Calculated properties

When rs-BaO (16-f.u. supercell, 1 Ba replaced with Mg) (fully relaxed, R3m, pseudocubic setting, a ≤ b ≤ c) is calculated with LDA (remark: the same calculation in r2SCAN+rVV10 missed its lab check; the cell is polar, so this may be a frozen ferroelectric's response), the soft TO mode frequency for E ∥ a is 116 cm⁻¹, the soft phonon frequency for polarization along b is 116 cm⁻¹, the c-axis soft-mode frequency is 116 cm⁻¹, the fraction of the a-axis ionic permittivity due to the soft mode is 0.46, the fractional soft-mode contribution to ε_ion along b is 0.46 and the proportion of the ionic dielectric response along c arising from the soft phonon is 0.46.
We ran r2SCAN+rVV10 on a SrTiO₃-based perovskite alloy with 4 Bi on the Sr sublattice and 4 Sc on the Ti sublattice per 8 formula units (one SQS realization, cell and ions fully relaxed at 0 GPa, Cc, axes apc ≤ bpc ≤ cpc) (remark: this method missed its lab check; the cell is polar, so this may be a frozen ferroelectric's response; omits the quantum motion that keeps real SrTiO3 non-polar) and found that its soft TO mode frequency for E ∥ a is 49 cm⁻¹, its soft phonon frequency for polarization along b is 55 cm⁻¹, its c-axis soft-mode frequency is 55 cm⁻¹, its fraction of the a-axis ionic permittivity due to the soft mode is 0.29, its fractional soft-mode contribution to ε_ion along b is 0.09 and its proportion of the ionic dielectric response along c arising from the soft phonon is 0.09.
When a rutile TiO₂ supercell of 16 formula units containing 1 titanium vacancy and 4 V substituting for Ti (lowest-energy config. found, stress = 0, SG C2, ideal rutile axes, a ≤ b) is calculated with LDA (remark: the same calculation in r2SCAN+rVV10 missed its lab check; functionals disagree on how polar it is; the cell is polar, so this may be a frozen ferroelectric's response; undoped rutile TiO2 comes out much too soft), the soft TO mode frequency for E ∥ a is 38 cm⁻¹, the soft phonon frequency for polarization along b is 38 cm⁻¹, the c-axis soft-mode frequency is 63 cm⁻¹, the fraction of the a-axis ionic permittivity due to the soft mode is 0.53, the fractional soft-mode contribution to ε_ion along b is 0.53 and the proportion of the ionic dielectric response along c arising from the soft phonon is 0.12.
We ran LDA on perovskite BaTiO3 with 1 Zn for Ti and 2 Ta for Ti in 8 formula units (lowest arrangement found, stress-free, space group Cm, pseudocubic axes a ≤ b ≤ c) (remark: the same calculation in r2SCAN+rVV10 missed its lab check; the cell is polar, so this may be a frozen ferroelectric's response) and found that its soft TO mode frequency for E ∥ a is 89 cm⁻¹, its soft phonon frequency for polarization along b is 89 cm⁻¹, its c-axis soft-mode frequency is 117 cm⁻¹, its fraction of the a-axis ionic permittivity due to the soft mode is 0.11, its fractional soft-mode contribution to ε_ion along b is 0.11 and its proportion of the ionic dielectric response along c arising from the soft phonon is 0.30.
We ran r2SCAN+rVV10 on a (111)-stacked superlattice of perovskite-structured BaTiO₃ and BaSnO₃ (2/2 cation-layer stacking, stress-free, R3̄m symmetry, apc ≤ bpc ≤ cpc) (remark: this method missed its lab check; its symmetry isn't settled) and found that its soft TO mode frequency for E ∥ a is 16 cm⁻¹, its soft phonon frequency for polarization along b is 16 cm⁻¹, its c-axis soft-mode frequency is 16 cm⁻¹, its fraction of the a-axis ionic permittivity due to the soft mode is 0.99, its fractional soft-mode contribution to ε_ion along b is 0.99 and its proportion of the ionic dielectric response along c arising from the soft phonon is 0.99.
When (Y, W) co-doped rutile TiO₂ with 2 Y and 1 W on Ti sites in 16 formula units (lowest-energy config. found, stress = 0, SG P1, ideal rutile axes, a ≤ b) is calculated with r2SCAN+rVV10 (remark: this method missed its lab check; the rutile cell can't hold a distortion that may lower it; the cell is polar, so this may be a frozen ferroelectric's response; undoped rutile TiO2 comes out much too soft), the soft TO mode frequency for E ∥ a is 38 cm⁻¹, the soft phonon frequency for polarization along b is 92 cm⁻¹, the c-axis soft-mode frequency is 38 cm⁻¹, the fraction of the a-axis ionic permittivity due to the soft mode is 0.24, the fractional soft-mode contribution to ε_ion along b is 0.21 and the proportion of the ionic dielectric response along c arising from the soft phonon is 0.31.
We ran PBEsol on a (111)-stacked superlattice of perovskite-structured CaTiO₃ and CaZrO₃ (period of 2 and 2 cation planes, no applied stress, Pc, pseudocubic lattice vectors with a ≤ b ≤ c) (remark: the same calculation in r2SCAN+rVV10 missed its lab check) and found that its soft TO mode frequency for E ∥ a is 93 cm⁻¹, its soft phonon frequency for polarization along b is 113 cm⁻¹, its c-axis soft-mode frequency is 113 cm⁻¹, its fraction of the a-axis ionic permittivity due to the soft mode is 0.35, its fractional soft-mode contribution to ε_ion along b is 0.13 and its proportion of the ionic dielectric response along c arising from the soft phonon is 0.13.
When a (001)-stacked superlattice of perovskite-structured SrTiO₃ and SrHfO₃ (3/1 cation-layer sequence, fully relaxed, Pc symmetry, pseudocubic axes ordered a ≤ b) is calculated with PBEsol (remark: the same calculation in r2SCAN+rVV10 missed its lab check; functionals disagree on how polar it is; the cell is polar, so this may be a frozen ferroelectric's response; its symmetry isn't settled; omits the quantum motion that keeps real SrTiO3 non-polar), the soft TO mode frequency for E ∥ a is 26 cm⁻¹, the soft phonon frequency for polarization along b is 26 cm⁻¹, the c-axis soft-mode frequency is 140 cm⁻¹, the fraction of the a-axis ionic permittivity due to the soft mode is 0.32, the fractional soft-mode contribution to ε_ion along b is 0.32 and the proportion of the ionic dielectric response along c arising from the soft phonon is 0.10.
We ran PBEsol on rutile TiO2 with 2 Zn for Ti and 4 Ta for Ti in 12 formula units (lowest arrangement found, stress-free, space group Cmmm, the ideal rutile cell's axes a ≤ b) (remark: the same calculation in r2SCAN+rVV10 missed its lab check; undoped rutile TiO2 comes out much too soft) and found that its soft TO mode frequency for E ∥ a is 55 cm⁻¹, its soft phonon frequency for polarization along b is 55 cm⁻¹, its c-axis soft-mode frequency is 105 cm⁻¹, its fraction of the a-axis ionic permittivity due to the soft mode is 0.35, its fractional soft-mode contribution to ε_ion along b is 0.35 and its proportion of the ionic dielectric response along c arising from the soft phonon is 0.52.
We ran PBEsol on rutile TiO2 with 1 Sr for Ti and 1 O vacancy in 12 formula units (lowest arrangement found, stress-free, space group P1, the ideal rutile cell's axes a ≤ b) (remark: the same calculation in r2SCAN+rVV10 missed its lab check; the rutile cell is probably only metastable; the rutile cell is partly reconstructed; the rutile cell can't hold a distortion that may lower it; the cell is polar, so this may be a frozen ferroelectric's response; undoped rutile TiO2 comes out much too soft) and found that its soft TO mode frequency for E ∥ a is 77 cm⁻¹, its soft phonon frequency for polarization along b is 77 cm⁻¹, its c-axis soft-mode frequency is 77 cm⁻¹, its fraction of the a-axis ionic permittivity due to the soft mode is 0.11, its fractional soft-mode contribution to ε_ion along b is 0.23 and its proportion of the ionic dielectric response along c arising from the soft phonon is 0.12.
We ran r2SCAN+rVV10 on perovskite BaTiO3 with 4 Na for Ba and 4 Ta for Ti in 8 formula units (one quasi-random cell, stress-free, space group Cc, pseudocubic axes a ≤ b ≤ c) (remark: this method missed its lab check; the cell is polar, so this may be a frozen ferroelectric's response; its force constants are noisier than usual) and found that its soft TO mode frequency for E ∥ a is 60 cm⁻¹, its soft phonon frequency for polarization along b is 32 cm⁻¹, its c-axis soft-mode frequency is 32 cm⁻¹, its fraction of the a-axis ionic permittivity due to the soft mode is 0.15, its fractional soft-mode contribution to ε_ion along b is 0.38 and its proportion of the ionic dielectric response along c arising from the soft phonon is 0.38.
When perovskite BaZrO3 with 1 Ca for Zr and 1 O vacancy in 8 formula units (lowest arrangement found, stress-free, space group Pm, pseudocubic axes a ≤ b ≤ c) is calculated with PBEsol (remark: the same calculation in r2SCAN+rVV10 missed its lab check; the cell is polar, so this may be a frozen ferroelectric's response), the soft TO mode frequency for E ∥ a is 95 cm⁻¹, the soft phonon frequency for polarization along b is 108 cm⁻¹, the c-axis soft-mode frequency is 131 cm⁻¹, the fraction of the a-axis ionic permittivity due to the soft mode is 0.18, the fractional soft-mode contribution to ε_ion along b is 0.12 and the proportion of the ionic dielectric response along c arising from the soft phonon is 0.21.
When a (001)-stacked superlattice of perovskite-structured SrTiO₃ and LaScO₃ (1/1 cation-layer sequence, fully relaxed, Pc symmetry, pseudocubic axes ordered a ≤ b) is calculated with LDA (remark: the same calculation in r2SCAN+rVV10 missed its lab check; the cell is polar, so this may be a frozen ferroelectric's response; omits the quantum motion that keeps real SrTiO3 non-polar), the soft TO mode frequency for E ∥ a is 118 cm⁻¹, the soft phonon frequency for polarization along b is 118 cm⁻¹, the c-axis soft-mode frequency is 65 cm⁻¹, the fraction of the a-axis ionic permittivity due to the soft mode is 0.11, the fractional soft-mode contribution to ε_ion along b is 0.11 and the proportion of the ionic dielectric response along c arising from the soft phonon is 0.13.
When rs-MgO (16-f.u. supercell, 3 Mg replaced with Be) (single stress-free SQS cell, P1, axes apc ≤ bpc ≤ cpc) is calculated with r2SCAN+rVV10 (remark: this method missed its lab check), the soft TO mode frequency for E ∥ a is 409 cm⁻¹, the fractional soft-mode contribution to ε_ion along b is 0.29 and the proportion of the ionic dielectric response along c arising from the soft phonon is 0.14.
When perovskite-type PbTiO₃ ((111) film, in-plane biaxial strain of 0%, s.g. Cm, pseudocubic lattice vectors a ≤ b ≤ c) is calculated with r2SCAN+rVV10 (remark: this method missed its lab check; the cell is polar, so this may be a frozen ferroelectric's response; r2SCAN+rVV10 missed a lab check of how strain shifts anatase's soft mode), the soft TO mode frequency for E ∥ a is 56 cm⁻¹, the soft phonon frequency for polarization along b is 56 cm⁻¹, the c-axis soft-mode frequency is 139 cm⁻¹, the fraction of the a-axis ionic permittivity due to the soft mode is 0.53, the fractional soft-mode contribution to ε_ion along b is 0.53 and the proportion of the ionic dielectric response along c arising from the soft phonon is 0.54.
We ran LDA on perovskite BaZrO₃:Sc,Ta (1 Sc_Zr + 1 Ta_Zr per 8 f.u.) (most stable configuration found, fully relaxed, P2/m symmetry, pseudocubic a ≤ b ≤ c) (remark: the same calculation in r2SCAN+rVV10 missed its lab check; its symmetry isn't settled) and found that its soft TO mode frequency for E ∥ a is 110 cm⁻¹, its soft phonon frequency for polarization along b is 113 cm⁻¹, its c-axis soft-mode frequency is 118 cm⁻¹, its fraction of the a-axis ionic permittivity due to the soft mode is 0.47, its fractional soft-mode contribution to ε_ion along b is 0.47 and its proportion of the ionic dielectric response along c arising from the soft phonon is 0.37.